Calculated properties

At the HSE06 level, ordered CsCaAs0.25P0.25Sb0.5 (Aem2) shows a theoretical band gap of 2.22 eV.

At the PET-OMat-S (machine-learned potential) level, AuAgSn4 (P4/mmm) shows an energy relative to the Imma structure of -0.260 meV/atom.

According to HSE06, L12 VRh3 has a density of states within about 0.2 eV of the Fermi level of 0.384 states/eV per atom, a mean Fermi velocity of 6.510 10⁵ m/s, a shear modulus (Hill average) of 184.5 GPa, a Young's modulus (Hill average) of 458.0 GPa, an elastic constant C11 of 475.7 GPa and an elastic constant C12 of 205.0 GPa.

At the HSE06 level, ordered BaCaZnAs0.5P0.5Bi (Cm) shows a lattice constant a of 18.33 Å, a lattice constant b of 4.495 Å, a lattice constant c of 7.181 Å, a density of 5.666 g/cm³, a mean distance to the nearest neighbour of 2.877 Å and a β of the conventional cell of 90.20 °.

At the r2SCAN level, HfCoGa2 (Cmcm) (under biaxial strain of -1% in the (100) plane) shows a lattice constant a of 4.028 Å, a lattice constant b of 9.307 Å, a lattice constant c of 6.288 Å, a density of 10.62 g/cm³, a mean distance to the nearest neighbour of 2.449 Å and a shortest distance from Co to its first shell of neighbours of 2.399 Å.

At the M06-SX level, Cs3AlF6 (I4/m) shows a theoretical band gap of 8.87 eV.

At the GFN1-xTB (tight binding) level, Ga4NP2As (Pm) shows a shear modulus (Hill average) of 37.63 GPa, a Young's modulus (Hill average) of 95.54 GPa, a Poisson's ratio (Hill average) of 0.269, a Vickers hardness (empirical estimate) of 5.683 GPa, a longitudinal speed of sound in a polycrystal of 5.210 km/s and a transverse speed of sound in a polycrystal of 2.927 km/s.

According to PBEsol, LiIrS2 (P-3m1) (remark: without LO-TO splitting) has a top optical phonon of 352 cm⁻¹.

At the GFN1-xTB (tight binding) level, GaAl4As5 (I-4m2) (remark: without LO-TO splitting) shows a top optical phonon of 369 cm⁻¹.

At the LDA level, TaS2 (P4_2/mnm) shows a density of states within about 0.2 eV of the Fermi level of 0.438 states/eV per atom.

At the r2SCAN level, BaCoZnAl (R3m) (under biaxial strain of +3% in the (11-20) plane) shows a strain normal to the (11-20) plane of -1.671 %.

At the SOGGA level, NbCuNi (Pma2) shows a volume of 12.8 Å³ per atom.

At the HSE06 level, MnSn2O2Cl2 (C2/m) (spins up-up-down) shows a net moment of 0.24 μB per atom.

According to SevenNet-l3i5 (machine-learned potential), Sr2RuSnO6 (P4/mmm) has a bulk modulus of 153 GPa.

According to HSE06, Ba6HfSn3O14 (Amm2) has a theoretical band gap of 4.37 eV.

According to PBEsol, RbPuCO5 (P6_3/mmc) has a net moment of 0.38 μB per atom.

At the GW (G₀W₀@r2SCAN) level, KHBr2 (I4/mcm) ([001], [100] shear strain component = +4.5%) shows a theoretical smallest direct gap of 6.962 eV.

According to RPA@PBEsol, MnFe2Al (F-43m) (remark: not the ground state; doubtful: it includes the strain energy of another functional's geometry) has an energy of formation of -0.15 eV per atom.

At the PBEsol level, CsNa2TaSe3O (Cm) (at 2 GPa) shows a volume of 25.8 Å³ per atom.

According to MS0, ScPdCu3Ni (R3m) (+0.5% biaxial strain in the (0001) plane) has a theoretical band gap of 0.00 eV.

According to r2SCAN+D3(BJ), ordered SnS1.25Te0.75 (P3m1) (uniaxially strained by -2% along [1-100]) has a density of states within about 0.4 eV of the Fermi level of 0.252 states/eV per atom, an energy relative to the unstrained cell of 1.934 meV/atom and a uniaxial stress, positive in tension of -1.341 GPa.

At the SCAN level, TiMoN2 (P-3m1) (remark: doubtful) shows a mean Fermi velocity of 3.465 10⁵ m/s.

At the optB88-vdW level, V3Cr3Ge2 (R32) (under biaxial strain of -1.6% in the (0001) plane) shows a theoretical band gap of 0.00 eV.

At the PET-OMAD-S (machine-learned potential) level, Ir5Ag (P4/mmm) (fixed Ir5Cu cell) shows a bulk modulus of 389 GPa.

At the HSE06 level, Ag2MnSnS4 (I-4) shows a volume of 24.0 Å³ per atom.

At the HSE06 level, Ag2Si3 (P-3m1) (remark: doubtful: it includes the strain energy of another functional's geometry) shows an energy of formation of 0.47 eV per atom.

At the SevenNet-l3i5 (machine-learned potential) level, VNi7 (I4/mmm) shows a lowest optical phonon at the zone centre (negative if imaginary) of 140.4 cm⁻¹.

At the r2SCAN level, Ru4IrPdGe2 (P-4m2) (remark: doubtful: it includes the strain energy of another functional's geometry) shows an energy of formation of 0.00 eV per atom.

At the rVV10 level, Rb2LiPF6 (Fm-3m) shows a volume of 14.3 Å³ per atom.

At the PET-OMat-S (machine-learned potential) level, La4PdPt3Si4 (C2) shows a volume of 22.4 Å³ per atom.

According to PBEsol, Zn2SeS (P-4m2) has a mean electron mass of 0.13 electron masses.

According to PBEsol, AgTaO3 (C2/m) (at 1.5 GPa) (remark: doubtful) has a hole mass (harmonic mean over directions) of 1.277 m_e.